Crystal, Space group, System, Functional, Result, experiment
As16Cu16HMg15Sc, "Pm, #6", spin-paired calculation, r2SCAN, density 5.54 g/cm³; cohesive energy E_c 3.28 eV/atom, -
Co3GeNi8O32P8, "P1, #1", -, r²SCAN+U, density 4.25 g/cm³; formation energy with respect to competing phases 31 meV atom⁻¹, -
Ga2SiTe, "I-42d, #122", -, r²SCAN+rVV10, density 4.80 g/cm³; formation energy with respect to competing phases 28 meV atom⁻¹; cohesive energy E_c 3.52 eV/atom, -
hexagonal beta-copper thiocyanate, -, -, r2SCAN, density 2.98 g/cm³; formation energy with respect to competing phases 286 meV atom⁻¹; cohesive energy E_c 4.68 eV/atom, CuSCN (phase not stated): density 2843 kg/m³ (298 K)
C6F26FeIrO6Sb4, "P1, #1", -, r²SCAN+rVV10, density 3.51 g/cm³; formation energy with respect to competing phases 173 meV atom⁻¹; cohesive energy E_c 4.40 eV/atom, -
Hg7Cd8PtSe8S8, P1, -, r²SCAN+rVV10, density 6.64 g/cm³; formation energy with respect to competing phases 97 meV atom⁻¹; cohesive energy E_c 2.57 eV/atom, -
As2MoO6, "Fmm2, #42", -, r²SCAN+rVV10, density 4.71 g/cm³; formation energy with respect to competing phases 11 meV atom⁻¹; cohesive energy E_c 4.89 eV/atom, -
ordered ScSe0.8S0.2, "I4/m, #87", -, r2SCAN, density 4.78 g/cm³; formation energy with respect to competing phases 36 meV atom⁻¹; cohesive energy E_c 5.19 eV/atom; DOS at E_F 0.38 per eV per atom, -
ordered MgSiAs1.5P0.5, "C2, #5", -, r2SCAN, density 3.29 g/cm³; formation energy with respect to competing phases 2 meV atom⁻¹; cohesive energy E_c 3.54 eV/atom, -
La2RhSi, R3m, -, r²SCAN+rVV10, density 5.84 g/cm³; formation energy with respect to competing phases 88 meV atom⁻¹; cohesive energy E_c 5.52 eV/atom, -
TaNb3C4, Cmmm, -, r2SCAN, density 9.39 g/cm³; formation energy with respect to competing phases 13 meV atom⁻¹; cohesive energy E_c 7.87 eV/atom; DOS at E_F 0.33 per eV per atom, -
OTiZr3, "Pm-3m, #221", -, r2SCAN, density 6.25 g/cm³; formation energy with respect to competing phases 77 meV atom⁻¹; cohesive energy E_c 6.08 eV/atom; DOS at E_F 0.80 per eV per atom, -
CuAu-ordered In0.5Ga0.5Sb, "P-4m2, #115", -, r²SCAN+rVV10, density 5.64 g/cm³; formation energy with respect to competing phases 17 meV atom⁻¹; cohesive energy E_c 3.00 eV/atom, -
Co2Ir, "Cm, #8", -, r2SCAN, density 14.10 g/cm³; cohesive energy E_c 5.47 eV/atom; DOS at E_F 0.78 per eV per atom, -
Hg2NpO4, C2/c, -, r²SCAN+rVV10, density 8.98 g/cm³; formation energy with respect to competing phases 80 meV atom⁻¹; cohesive energy E_c 4.31 eV/atom, -
Sn8(SCN)7(SeCN)F8, Cm, -, r²SCAN+rVV10, density 3.42 g/cm³; formation energy with respect to competing phases 256 meV atom⁻¹; cohesive energy E_c 4.62 eV/atom, -